{"compound": "Pb₂ZnTe₃", "space_group": "P3̄m1", "method": "DFT (PBEsol)", "K_0 [GPa]": 49}
{"compound": "TaNbAg2", "space_group": "P4/mmm", "method": "DFT (PBEsol)", "K_0 [GPa]": 172}
{"compound": "ordered LiI₀.₇₅Br₀.₂₅", "space_group": "Pm3̄m", "method": "DFT (PBEsol)", "K_0 [GPa]": 24}
{"compound": "CdZn₂Se₃", "space_group": "I4̄m2", "method": "DFT (PBEsol)", "K_0 [GPa]": 60}
{"compound": "InAl₂PAs₂", "space_group": "I4̄m2", "method": "DFT-LDA", "K_0 [GPa]": 74}
{"compound": "HfTaC₂", "space_group": "P4/mmm", "method": "PET-OMat-S (machine-learned potential)", "K_0 [GPa]": 271}
{"compound": "ordered Cd₀.₅Zn₀.₅Se", "space_group": "P4̄m2", "method": "DFT (PBEsol)", "K_0 [GPa]": 59}
{"compound": "zinc-blende Si₀.₅Ge₀.₅", "system": "+1% biaxial strain in the (001) plane", "method": "DFT (PBEsol)", "K_0 [GPa]": 77}
{"compound": "MgAgBi", "space_group": "F4̄3m", "method": "DFT (PBEsol)", "K_0 [GPa]": 60}
{"compound": "YTlSe₂", "space_group": "R3̄m", "method": "PET-OMAD-S (machine-learned potential)", "K_0 [GPa]": 42}
{"compound": "W", "space_group": "Im-3m", "measured": "bulk modulus = 323.2 GPa (bcc)", "method": "DFT (PBEsol)", "K_0 [GPa]": 326}
{"compound": "B₂AlP₂Sb", "space_group": "P3m1", "method": "DFT-LDA", "K_0 [GPa]": 112}